Calculated properties

crystal  case  functional  remark  result
gaseous GeMeEt  name: ethyl(methyl)germanium  binary-encounter-Bethe (BEB) theory on G0W0 levels//ωB97X-D3(BJ)  this method missed its lab check  peak total electron-impact ionization cross section 13.7 Å²
gaseous W(CO)4(NMe3)  name: tetracarbonyl(trimethylamine)tungsten  binary-encounter-Bethe (BEB) theory on G0W0 levels//ωB97X-D3(BJ)  not checked against measurements  peak total electron-impact ionization cross section 30.5 Å²; electron energy at the peak of the ionization cross section 79 eV